First-principles data

gaseous SiFI2, name: fluorodiiodosilyl radical by ωB97M-V//ωB97X-D3(BJ) → I 5p share of the extra electron's orbital in the relaxed anion 44 %, Si 3s share of the extra electron's orbital in the relaxed anion 25 %, Si 3p share of the extra electron's orbital in the relaxed anion 25 %, F 2p share of the extra electron's orbital in the relaxed anion 4 %, root-mean-square radius of the extra electron's orbital in the relaxed anion 2.3 Å
gaseous SiI4, name: silicon tetraiodide by ωB97M-V//ωB97X-D3(BJ) → I 5p share of the extra electron's orbital in the relaxed anion 57 %, Si 3s share of the extra electron's orbital in the relaxed anion 29 %, Si 3p share of the extra electron's orbital in the relaxed anion 9 %, root-mean-square radius of the extra electron's orbital in the relaxed anion 2.8 Å
gaseous CFI3, name: fluorotriiodomethane by ωB97M-V//ωB97X-D3(BJ) → I 5p share of the extra electron's orbital in the relaxed anion 64 %, C 2s share of the extra electron's orbital in the relaxed anion 24 %, C 2p share of the extra electron's orbital in the relaxed anion 6 %, root-mean-square radius of the extra electron's orbital in the relaxed anion 2.6 Å
gaseous ICN, name: cyanogen iodide by ωB97M-V//ωB97X-D3(BJ) → I 5p share of the extra electron's orbital in the relaxed anion 58 %, C 2s share of the extra electron's orbital in the relaxed anion 22 %, C 2p share of the extra electron's orbital in the relaxed anion 10 %, share of the extra electron's orbital in the relaxed anion that lies outside the free atoms' occupied shells 6 %, root-mean-square radius of the extra electron's orbital in the relaxed anion 1.9 Å